Simulation summary

Task: estimate the r2SCAN0 result for Rb4Re2O9 (space group P1).
Answer: electronic permittivity 2.48, lowest optical vibration at Γ 39 cm⁻¹ and highest vibration at Γ, with the longitudinal shift 979 cm⁻¹

Task: estimate the DFT-HSE06 result for LaLuO3 (space group Pnma).
Answer: electronic permittivity 4.06, lowest optical vibration at Γ 75 cm⁻¹ and highest vibration at Γ, with the longitudinal shift 632 cm⁻¹

Task: estimate the DFT-r2SCAN result for Mg6Hf2N6ClF (space group Fm-3m).
Answer: electronic permittivity 6.03, lowest optical vibration at Γ 112 cm⁻¹, highest vibration at Γ, with the longitudinal shift 736 cm⁻¹ and mean frequency of the polar vibrations 163 cm⁻¹

Q: What does r2SCANh give for BaTaO2N (space group Pmc21)?
A: The electronic permittivity is 5.49, the lowest optical vibration at Γ is 94 cm⁻¹ and the highest vibration at Γ, with the longitudinal shift is 1005 cm⁻¹.

Task: estimate the HSE06+D3 result for TcP (space group F-43m).
Answer: electronic permittivity 46.94, lowest optical vibration at Γ 433 cm⁻¹ and highest vibration at Γ, with the longitudinal shift 529 cm⁻¹

Task: estimate the DFT-r2SCAN result for Al7BN8 (space group P3m1).
Answer: electronic permittivity 4.33, lowest optical vibration at Γ 228 cm⁻¹, highest vibration at Γ, with the longitudinal shift 961 cm⁻¹ and mean frequency of the polar vibrations 604 cm⁻¹

Q: What does r2SCANh give for Bi2Ti2O7 (space group P32)?
A: The electronic permittivity is 5.96, the lowest optical vibration at Γ is 17 cm⁻¹ and the highest vibration at Γ, with the longitudinal shift is 813 cm⁻¹.

Task: estimate the HSE06, on the structure from r2SCAN+U result for KFe3Ti3NbO12 (space group R3).
Answer: electronic permittivity 5.71

Q: What does DFT-r2SCAN give for CaYB3O7 (space group Cmm2)?
A: The electronic permittivity is 3.29, the lowest optical vibration at Γ is 135 cm⁻¹ and the highest vibration at Γ, with the longitudinal shift is 1339 cm⁻¹.

Q: What does r2SCANh give for RbHf6(CN2)2F21 (space group Cm)?
A: The electronic permittivity is 2.42, the lowest optical vibration at Γ is 20 cm⁻¹ and the highest vibration at Γ, with the longitudinal shift is 2311 cm⁻¹.

Task: estimate the DFT-r2SCAN result for NaAlTe2 (space group I4/mcm).
Answer: electronic permittivity 6.62

Task: estimate the HSEsol result for BaHf2SnS6 (space group Pmn21).
Answer: electronic permittivity 7.73, lowest optical vibration at Γ 33 cm⁻¹ and highest vibration at Γ, with the longitudinal shift 352 cm⁻¹

Task: estimate the DFT-r2SCAN result for Sr2HfO4 (space group P42/ncm).
Answer: electronic permittivity 3.76, lowest optical vibration at Γ 44 cm⁻¹ and highest vibration at Γ, with the longitudinal shift 822 cm⁻¹

Task: estimate the DFT-r2SCAN result for La3YGa4O12 (space group R3c).
Answer: electronic permittivity 4.54, lowest optical vibration at Γ 57 cm⁻¹, highest vibration at Γ, with the longitudinal shift 716 cm⁻¹ and mean frequency of the polar vibrations 150 cm⁻¹

Q: What does PBE0 give for ErBO3 (space group P-1)?
A: The electronic permittivity is 3.42, the lowest optical vibration at Γ is 73 cm⁻¹ and the highest vibration at Γ, with the longitudinal shift is 1444 cm⁻¹.

Q: What does DFT-r2SCAN give for Sc6WO12 (space group R-3)?
A: The electronic permittivity is 4.96, the lowest optical vibration at Γ is 154 cm⁻¹ and the highest vibration at Γ, with the longitudinal shift is 835 cm⁻¹.

Q: What does DFT-r2SCAN give for BaNbO2N (space group Pmc21)?
A: The electronic permittivity is 5.81, the lowest optical vibration at Γ is 87 cm⁻¹ and the highest vibration at Γ, with the longitudinal shift is 974 cm⁻¹.

Task: estimate the DFT-r2SCAN result for LaTiO2N (space group Ima2).
Answer: electronic permittivity 6.84, lowest optical vibration at Γ -110 cm⁻¹ and highest vibration at Γ, with the longitudinal shift 843 cm⁻¹

Task: estimate the HSEsol result for Tl2Hg4AlCl9 (space group P1).
Answer: electronic permittivity 3.49, lowest optical vibration at Γ 15 cm⁻¹ and highest vibration at Γ, with the longitudinal shift 516 cm⁻¹

Q: What does DFT-r2SCAN give for Bi2GeTe4 (space group R-3m)?
A: The electronic permittivity is 29.39.

Task: estimate the DFT-r2SCAN result for SiTeO4 (space group P21/m).
Answer: electronic permittivity 3.49

Q: What does r2SCANh give for SrBe(CN2)2 (space group I4/mcm)?
A: The electronic permittivity is 3.29, the lowest optical vibration at Γ is 98 cm⁻¹ and the highest vibration at Γ, with the longitudinal shift is 2288 cm⁻¹.

Q: What does r2SCAN0 give for Na6Ho8O12(O2)3 (space group P21/c)?
A: The electronic permittivity is 3.07.

Q: What does DFT-r2SCAN give for InSb2Se4Cl (space group C2/m)?
A: The electronic permittivity is 10.17, the lowest optical vibration at Γ is 32 cm⁻¹, the highest vibration at Γ, with the longitudinal shift is 233 cm⁻¹ and the mean frequency of the polar vibrations is 56 cm⁻¹.